titanium dioxide(B) (C2/m), (100)-oriented surface, film thickness 17.6 Å by PBE → mean NN distance 1.857 Å, slab thickness between the outermost nuclei 16.06 Å, shortest interatomic contact 1.735 Å